First-principles data

r2SCAN+rVV10 run on clean (110) surface of tungsten, H2O adsorbed on a full inhibitor layer of trimethylamine (bound by NMe3 → C3H8N* + ½ H2; 3.4 per nm²), surface cell area 1.48 nm² finished: shift in the slab cell's dipole moment caused by adsorption (positive end towards vacuum counted as positive) = -0.12 e Å, ΔΦ = 0.14 eV, ZPE correction to the adsorption energy = 0.05 eV